Computed values

Si-precovered Mo(321) (5.4 Si per nm²) with adsorbed MoCl$_4$, 1.11 nm² cell | rev-vdW-DF2 (remark: it may split as it lands) | shortest Mo-Si distance (adsorbate Mo, surface Si) 2.52 Å | nearest-neighbor distance from adsorbate Mo to surface Mo 2.79 Å | shortest Cl-Si distance (adsorbate Cl, surface Si) 2.21 Å | shortest Cl-Mo distance (adsorbate Cl, surface Mo) 2.46 Å | max. Mo-Cl bond length (adsorbate) 2.64 Å
MoF5 adsorbed on Si-terminated Mo3Si(110) precovered with 8.9 Si per nm², 1.35 nm² cell | rev-vdW-DF2 | shortest Mo-Si distance (adsorbate Mo, surface Si) 2.55 Å | shortest F-Si distance (adsorbate F, surface Si) 1.71 Å | max. Mo-F bond length (adsorbate) 2.34 Å